CaPd2Sn (Pmmn) / PET-MAD-S 1.6 (machine-learned potential) (remark: without LO-TO splitting) / ω<sub>max</sub>(Γ): 204 1/cm
cubic SnZnRhIr (F-43m), (110)-oriented surface, slab thickness = 4.4 Å / PBEsol / γ<sub>surf</sub>: 1.54 J m⁻²
Pb3Sn3S2Se4 (P-3m1), (10-10) surface, 7.3 Å film / r2SCAN / theoretical E<sub>g</sub>^dir: 1.015 eV
NbW2S3Se3 (P3m1), V substituting for Nb, 1 in 4 / rVV10 / substitution energy E<sub>sub</sub>: 0.40 eV
hexagonal NbTa<sub>2</sub>N<sub>3</sub> (P-6) / LAK / electronic density of states near the Fermi level (within about 0.4 eV): 0.099 states/eV per atom
TaVCSe<sub>2</sub>, Br dopant on a Se site (Br<sub>Se</sub>) (next to 3 Ta) in a sheet, doped with 12.5% bromine / GAM (remark: doubtful) / vacuum work function: 4.21 eV
orthorhombic Zn<sub>4</sub>HgS<sub>3</sub>Se<sub>2</sub> (Imm2) / PET-MAD-S 1.6+D3(BJ) (machine-learned potential) (remark: without LO-TO splitting) / ω<sub>max</sub>(Γ): 308 1/cm
tetragonal Cu<sub>4</sub>BaO<sub>4</sub> (P4/nbm), La dopant on a Ba site (La<sub>Ba</sub>), 1/4 substitution / HSEsol / total spin moment per cell: 7 Bohr magnetons / largest local spin magnetic moment μ<sub>spin</sub>: 0.443 Bohr magnetons
tetragonal AlRh<sub>4</sub>Y<sub>2</sub>Ge<sub>3</sub> (P-4m2) / r2SCAN / electronic density of states near the Fermi level (within about 0.4 eV): 0.550 states/eV per atom
cubic Ir<sub>2</sub>Sr<sub>2</sub>O<sub>7</sub> (Fd-3m), neutral Sr vacancy (V<sub>Sr</sub>), 44-atom host supercell / PBEsol (remark: doubtful) / total spin moment per cell: 1.549 Bohr magnetons
β-Cr<sub>2</sub>N (P-31m) / PBEsol+DMFT / largest paramagnetic-state d-shell local moment at long times: 0.465 Bohr magnetons / max. instantaneous d moment: 2.061 Bohr magnetons / quasiparticle mass renormalization: 1.543
orthorhombic ordered Ga<sub>0.6</sub>Al<sub>0.4</sub>P (Imm2), (010)-oriented surface, slab thickness = 9.6 Å / PBEsol / ionization energy: 5.57 eV